With r2SCAN, we obtain for SrMgAg2Al2 (C2/m) a volume per atom of 22 Å3/atom.

Calculations on tetragonal Y₂RhSi₂ (P4/mbm) with r2SCAN-L yield a volume per atom of 19 Å3/atom.

With BEEF-vdW, we obtain for tetragonal Ti₂WB₂ (P4/mbm) a volume per atom of 12 Å3/atom.

With r2SCAN, we obtain for hexagonal Au₃Cu₂In (P6̄m2) a volume per atom of 17 Å3/atom.